First-principles data

| Compound | Space group | Method | Calculated lowest direct bandgap [eV] |
|---|---|---|---|
| CsK2NaGe2Si2 | Pnma | r2SCAN | 1.78 |